First-principles data

Crystal & Case & Functional & Minimum bond length from adsorbed-species oxygen to surface ruthenium [angstrom] \\
\hline
further O atom added to Ru(0001) with an existing O coverage of 5.9 atoms nm⁻² & cell cross-section 1.02 nm^2 & rev-vdW-DF2 & 1.97 \\